With r²SCAN, we obtain for a neutral S-on-Sb antisite (SSb) (3-fold site) in a sheet of Sb₂AsS₂ (30-atom supercell, referenced to the pure elements) a formation energy E_f of 0.73 eV. Calculations on a neutral vacancy on the Si sublattice (VSi) (site 5 of 5) in Si₅C in Cmc2₁ (supercell of 60 atoms, under carbon-rich conditions) with BEEF-vdW (remark: doubtful: it includes the strain energy of another functional's geometry) yield a formation energy E_f of 1.21 eV. With GGA-PBEsol, we obtain for a neutral vacancy on the Ni sublattice (VNi) (site 4 of 5) in Mn₃FeNi₁₂ in Cmmm (32-atom supercell, referenced to the pure elements) a formation energy E_f of 2.05 eV. Calculations on a neutral Li self-interstitial (Liᵢ) in Li₂CaGe in Fm3̄m (64-atom supercell, referenced to the pure elements) with vdW-DF-cx (remark: doubtful: it includes the strain energy of another functional's geometry) yield a formation energy E_f of 2.79 eV. With r²SCAN, we obtain for a neutral vacancy on the Ag sublattice (VAg) in K₄Ag₂SbBi in Amm2 (32-atom supercell, referenced to the pure elements) (remark: doubtful) a formation energy E_f of 0.93 eV. With GGA-PBEsol, we obtain for a neutral vacancy on the Te sublattice (VTe) (next to 2 Cd and 2 Hg) in MgCd₂HgTe₄ in Amm2 (32-atom supercell, referenced to the pure elements) a formation energy E_f of 1.81 eV. Calculations on a neutral vacancy on the Sn sublattice (VSn) (site 3 of 3) in Sn₃GeO₅ in P2₁ (36-atom supercell, referenced to the pure elements) with r²SCAN yield a formation energy E_f of 2.06 eV. With GGA-PBEsol, we obtain for a neutral vacancy on the P sublattice (VP) in Na₄Ag₂PSb in Amm2 (32-atom supercell, referenced to the pure elements) a formation energy E_f of 2.02 eV.